Q: What does DFT-HSE06 give for interstitial H near the interface of SiO2 on Si0.5Ge0.5(001) strained to Si (4.0 Å into the Si0.5Ge0.5 from interface 2, bonded to 2 Si at charge +1, bonded to 1 Si at charge -1) (remark: one site in one model; its depth differs with its charge; this method missed its lab check)?
A: The transition level above valence band of Si0.5Ge0.5 (+1/-1) is 0.35 eV, the transition level below conduction band of Si0.5Ge0.5 (+1/-1) is 0.39 eV, the transition level above valence band of amorphous SiO2 (+1/-1) is 5.04 eV and the transition level below conduction band of amorphous SiO2 (+1/-1) is 2.43 eV.

Q: What does HISS give for N on Si's site near the interface of pseudomorphic Si0.5Ge0.5 on Si(001) (3.1 Å into the Si from interface 1) (remark: one site in one model; one charge is only metastable; the same calculation in HSE06 missed its lab check)?
A: The transition level above valence band of Si0.5Ge0.5 (+1/0) is -0.07 eV.